Computed values

According to r2SCAN+rVV10, LiMnS2 [I41/amd, No. 141] has a total magnetic moment per atom of 0.00 μB per atom. According to DFT-r2SCAN, FeAl6 [Cmcm, No. 63] has a total magnetic moment per atom of 0.00 μB per atom. According to DFT-r2SCAN, LuMn2Ge2 [I4/mmm] has a total magnetic moment per atom of 0.00 μB per atom. According to r2SCAN+U, LiPdVO4 [Imma, No. 74] has a total magnetic moment per atom of 0.00 μB per atom. According to DFT-r2SCAN, Sr4PCl5 [Immm, No. 71] has a total magnetic moment per atom of 0.00 μB per atom. At the r2SCANh level, Ba2PdO3 [Immm] shows a total magnetic moment per atom of 0.00 μB per atom. According to DFT-r2SCAN, AcCuNb2O7 [P4/mmm, No. 123] has a total magnetic moment per atom of 0.00 μB per atom. At the DFT-r2SCAN level, Be3MnN3 [Cmcm, No. 63] shows a total magnetic moment per atom of 0.00 μB per atom.